r2SCAN meta-GGA gives the (01-15) face of ScTi2N2 (R-3m, no. 166) an electron work function of 3.45 eV. r²SCAN+rVV10 predicts that the (100) face of La3Sb2O (Pnma, no. 62) has an electron work function of 3.48 eV. r2SCAN meta-GGA gives the (130) face of V3GaN (Cmcm, no. 63) an electron work function of 4.35 eV. r²SCAN+rVV10 gives the (221) face of MnFeGa2 (P4/mmm, no. 123) an electron work function of 4.39 eV. r2SCAN meta-GGA predicts that the (10-10) surface of Mo4Ru (R-3m) has an electron work function of 4.18 eV. r2SCAN meta-GGA gives the (11-23) face of HfZr (P-6m2, no. 187) an electron work function of 3.57 eV. r²SCAN+rVV10 gives the (221) face of Mg5In3 (Cmmm, no. 65) an electron work function of 3.86 eV. r2SCAN meta-GGA predicts that the (211) face of GdPt3 (Pm-3m, no. 221) has an electron work function of 4.12 eV.